DFT results

compound  space group  theory  remark  energy of mixing from CaWO4 and BaWO4 in the I41/a structure [meV/atom]
ordered Ba0.5Ca0.5WO4  I-4  HSE  doubtful: it includes the strain energy of another functional's geometry  34.16